Calculated properties

a mean-field microkinetic model on rev-vdW-DF2 (worse than guessing on published processes) run on ruthenium thermal ALD on Ru(0001), precursor Ru(CO)₅, second reactant O₂, third reactant H₂, doses: 10 Pa for 2 s then 100 Pa for 10 s then 100 Pa for 10 s, with 5 s purges (remark: this model missed its lab check; the model has no sink for the precursor's carbon, so any that stays limits growth; unlimited, CVD-like growth from an endless supply of gas) finished: net areal density of Ru atoms added per cycle at 200 °C = 1500 atoms/nm²